First-principles data

When an Ir-on-Si substitution in 3C-silicon carbide (in its lowest form at each charge) is calculated with hybrid DFT (HSE06) (remark: not checked against measurements), the change in formation energy at a hydrostatic volume change of -1.5% (charge 0) is 129 meV, the change in formation energy at a hydrostatic volume change of +1.5% (charge 0) is -123 meV, the change in formation energy at -2% biaxial strain in the (001) plane in the most favourable orientation (charge 0) is 107 meV, the change in formation energy at +2% biaxial strain in the (001) plane in the most favourable orientation (charge 0) is -276 meV, the change in formation energy at -1% strain under uniaxial stress along [110] in the most favourable orientation (charge 0) is 28 meV and the change in formation energy at +1% strain under uniaxial stress along [110] in the most favourable orientation (charge 0) is -84 meV.
We ran hybrid DFT (HSE06) on interstitial Hf in diamond cubic Si (Fd-3m) (in its lowest form at each charge) (remark: the spin is unsure) and found that its change in formation energy at a hydrostatic volume change of -1.5% (charge +2, Fermi level at the valence band top) is 154 meV, its change in formation energy at a hydrostatic volume change of +1.5% (charge +2, Fermi level at the valence band top) is -147 meV, its change in formation energy at -2% biaxial strain in the (001) plane in the most favourable orientation (charge +2, Fermi level at the valence band top) is 422 meV, its change in formation energy at +2% biaxial strain in the (001) plane in the most favourable orientation (charge +2, Fermi level at the valence band top) is 72 meV, its change in formation energy at -1% strain under uniaxial stress along [110] in the most favourable orientation (charge +2, Fermi level at the valence band top) is 199 meV and its change in formation energy at +1% strain under uniaxial stress along [110] in the most favourable orientation (charge +2, Fermi level at the valence band top) is 10 meV.
When B on Al's site next to Li on Al's site in wurtzite AlN (P63mc) (in its lowest form at each charge) is calculated with hybrid DFT (HSE06) (remark: not checked against measurements), the change in formation energy at a hydrostatic volume change of -1.5% (charge -2, Fermi level at the valence band top) is -133 meV, the change in formation energy at a hydrostatic volume change of +1.5% (charge -2, Fermi level at the valence band top) is 116 meV, the change in formation energy at -2% biaxial strain in the (001) plane (charge -2, Fermi level at the valence band top) is 141 meV, the change in formation energy at +2% biaxial strain in the (001) plane (charge -2, Fermi level at the valence band top) is -278 meV, the change in formation energy at -1% strain under uniaxial stress along [100] in the most favourable orientation (charge -2, Fermi level at the valence band top) is 23 meV and the change in formation energy at +1% strain under uniaxial stress along [100] in the most favourable orientation (charge -2, Fermi level at the valence band top) is -73 meV.
When a Ge-on-Ga substitution complexed with an O-on-N substitution in wurtzite gallium(III) nitride (in its lowest form at each charge) is calculated with hybrid DFT (HSE06) (remark: not checked against measurements), the change in formation energy at a hydrostatic volume change of -1.5% (charge 0) is 82 meV, the change in formation energy at a hydrostatic volume change of +1.5% (charge 0) is -84 meV, the change in formation energy at -2% biaxial strain in the (001) plane (charge 0) is 203 meV, the change in formation energy at +2% biaxial strain in the (001) plane (charge 0) is -278 meV, the change in formation energy at -1% strain under uniaxial stress along [100] in the most favourable orientation (charge 0) is -20 meV and the change in formation energy at +1% strain under uniaxial stress along [100] in the most favourable orientation (charge 0) is -77 meV.